Simulation summary

| Crystal | Symmetry | Functional | Remark | E$_{f}$ [eV/atom] | experiment |
|---|---|---|---|---|---|
| LaTeF | P-6m2 | DFT (LDA) | - | -2.88 | - |
| AuAg | P-3m1 | optPBE-vdW | - | -0.02 | Ag0.5Au0.5 (alloy, Fm-3m): formation enthalpy = -0.95 kcal/mol, or -0.0412 eV/atom (solid solution) |
| ScTaAg$_{8}$ | P4/m | DFT-PBEsol | - | 0.02 | - |
| GaAl$_{5}$NAs$_{5}$ | P3m1 | DFT-PBEsol | - | -0.37 | - |
| LaSc$_{2}$NC$_{2}$ | P$\bar{3}$m1 | MACE-MPA-0 (machine-learned potential) | - | -0.51 | - |
| SnGe5Si2 | Pmm2 | hybrid DFT (HSE06) | - | 0.05 | - |
| LiRhPdZn | F-43m | RPA@r2SCAN | - | -0.38 | - |
| Ca2In4S5O3 | Cm | SevenNet-0+D3(BJ) (machine-learned potential) | - | -1.41 | - |
| RbAgAu$_{2}$Se$_{2}$ | C2/m | DFT (LDA) | - | -0.35 | - |
| LaZr$_{3}$Al$_{8}$ | P3m1 | AM05 | - | -0.48 | - |
| monoclinic C3GeNbSi2Sn | Cm, no. 8 | DFT (LDA) | doubtful: it includes the strain energy of another functional's geometry | 0.40 | - |
| BaAl$_{2}$Se$_{4}$ | Cccm | PET-OMat-S (machine-learned potential) | - | -1.31 | - |
| Be2Zn2SeTe3 | Cm | PET-MAD-S 1.6 (machine-learned potential) | - | -0.61 | - |
| MgHg$_{2}$Zn$_{2}$O$_{5}$ | R3m | DFT-PBEsol | - | -1.16 | - |
| HfCuZn$_{4}$ | P6/mmm | DFT (r2SCAN) | - | -0.14 | - |
| ZrAuAl | P$\bar{6}$m2 | DFT (LDA) | - | -0.68 | - |
| WAl | Fd-3m | optB88-vdW | doubtful: it includes the strain energy of another functional's geometry | 0.00 | - |
| SrAlF$_{6}$ | Fm$\bar{3}$m | WC | - | -3.14 | - |
| CoSnO$_{2}$ | P6$_{3}$/mmc | DFT (LDA) | - | -1.20 | - |
| Ag2ZnGeS4 | I-42m | vdW-DF2 | - | -0.48 | Ag2ZnGeS4 (phase not stated): formation enthalpy = -449.2 kJ/mol, or -0.582 eV/atom (298 K) |
| SrAu$_{2}$Al$_{3}$ | P6/mmm | r2SCAN+rVV10 | - | -0.57 | - |
| In2AlGa3As6 | P1 | r2SCAN+D3(BJ) | doubtful: it includes the strain energy of another functional's geometry | -0.44 | - |
| AgAl$_{2}$B$_{6}$ | P6/mmm | hybrid DFT (HSE06) | - | 0.22 | - |
| LaScGa4 | P6/mmm | hybrid DFT (HSE06) | - | -0.68 | - |
| Nb$_{3}$Al$_{2}$ | P4/mbm | AM05 | doubtful: it includes the strain energy of another functional's geometry | -0.25 | - |
| RbScS2O8 | P-3m1 | r2SCAN+D3(BJ)-ATM | - | -2.25 | - |
| Hf$_{2}$SnNbSe$_{8}$ | P3m1 | DFT (LDA) | doubtful: it includes the strain energy of another functional's geometry | -0.95 | - |
| RuPdGe$_{2}$ | P4/mmm | DFT-PBEsol | - | -0.24 | - |
| In$_{2}$AlGa$_{3}$P$_{4}$Sb$_{2}$ | Cm | DFT (r2SCAN) | - | -0.29 | - |
| Ca$_{2}$Cu$_{3}$Ga | Cm | optB88-vdW | doubtful: it includes the strain energy of another functional's geometry | -0.31 | - |
| Ti$_{3}$MoAl$_{2}$ | P$\bar{3}$m1 | vdW-DF-cx | - | -0.37 | - |
| NiAu$_{3}$ | P4/mmm | WC | - | 0.04 | - |